Computed values

Task: estimate the PBEsol result for Sc4AgZn2Al in C2.
Answer: mean density of states in a window of roughly ±0.4 eV centred on E_F 0.808 states/eV per atom and configurational energy (R-3m ordering taken as zero) 0.548 meV atom⁻¹

Task: estimate the PBEsol result for Sr2RuPbO6 in P4/mmm.
Answer: calculated density 6.975 g/cm3, average nearest-neighbor distance 2.159 Å, lattice parameter a 4.084 Å, c lattice constant 8.271 Å and avg. NN distance at the Pb site (6 neighbors) 2.098 Å

Q: What does MACE-MPA-0 (machine-learned potential) give for Y3Pd2In7 in R-3m?
A: The elastic stiffness c44 is 4.50 GPa and the Voigt-Reuss-Hill Poisson ratio ν_VRH is 0.416.

Q: What does SevenNet-l3i5 (machine-learned potential) give for Sc2PtPdGa2 in P-6m2?
A: The lowest zone-center optical phonon frequency (negative if imaginary) is -25.52 cm⁻¹.

Q: What does PET-MAD-S 1.6 (machine-learned potential) give for LiAgBa2Te2F2 in P-4m2?
A: The elastic stiffness c44 is 27.51 GPa, the Voigt-Reuss-Hill Poisson ratio ν_VRH is 0.270, the polycrystalline P-wave velocity is 3.535 km/s, the shear sound speed (polycrystalline) is 1.986 km/s and the Debye characteristic temperature from elastic data is 225.2 K.

Q: What does HSE06+D3(BJ) give for CS14 in R-3m (at 6 GPa)?
A: The calculated electronic band gap is 3.0 eV.

Task: estimate the PET-MAD-S 1.6 (machine-learned potential) result for YLuAl2O6 in P-3m1 (+2% uniaxial strain along [1-100]).
Answer: average volume per atom 12 Å³/atom

Q: What does PET-OMat-S (machine-learned potential) give for NbCo2Ag in Pm-3m?
A: The formation enthalpy is 0.1 eV per atom.

Task: estimate the HSE06 result for Mg6Zn3HgS2Te8 in Cm (-2% biaxial strain in the (100) plane).
Answer: calculated electronic band gap 1.3 eV

Q: What does PBEsol give for MnNi5Ga4 in P4/mmm?
A: The total magnetic moment per atom is 0.4 Bohr magnetons per atom.

Q: What does r²SCAN give for PdNi3Au3In3 in P3m1?
A: The lattice parameter a is 4.324 Å, the c lattice constant is 10.66 Å, the calculated density is 11.71 g/cm3, the average nearest-neighbor distance is 2.584 Å, the minimum first-shell distance around Pd is 2.598 Å and the distance from palladium to the furthest atom in its first coordination sphere is 2.922 Å.

Q: What does BEEF-vdW give for Pt2PbSi2 in P63/mmc?
A: The mean density of states in a window of roughly ±0.2 eV centred on E_F is 0.406 states/eV per atom.

Q: What does MACE-MPA-0 (machine-learned potential) give for Ti7Bi in I4/mmm?
A: The elastic stiffness c11 is 114.1 GPa, the elastic stiffness c12 is 121.4 GPa, the elastic stiffness c13 is 99.20 GPa, the elastic stiffness c33 is 145.4 GPa and the elastic stiffness c44 is 61.96 GPa.

Q: What does PET-OMat-S (machine-learned potential) give for Pb2CaNP in P4/mmm?
A: The lowest zone-center optical phonon frequency (negative if imaginary) is -225.1 cm⁻¹.

Q: What does PET-OMAD-S (machine-learned potential) give for PbMg2Se2Te in Immm?
A: The lowest zone-center optical phonon frequency (negative if imaginary) is -100.8 cm⁻¹.

Q: What does rev-vdW-DF2 give for Ga2Se3S2 in Cm?
A: The formation enthalpy is -0.4 eV per atom.